Computed values

a Si vacancy near the interface of SiO2 on Si0.75Ge0.25(110) strained to Si, 8.7 Å into the Si0.75Ge0.25 from interface 1, at a site bonded to 4 Si | HSE (remark: one site in one model; a nearby site is lower; a lower state of another sort isn't counted; this method missed its lab check; includes rebonding) | vertical level above valence band of Si0.75Ge0.25 (charge -1 to -2) 1.02 eV | relaxation energy after the vertical transition (charge -1 to -2) 0.44 eV | vertical level above valence band of Si0.75Ge0.25 (charge -2 to -1) 0.47 eV | relaxation energy after the vertical transition (charge -2 to -1) 0.11 eV | mass-weighted displacement ΔQ between the charge states (-1/-2) 8.5 amu^½ Å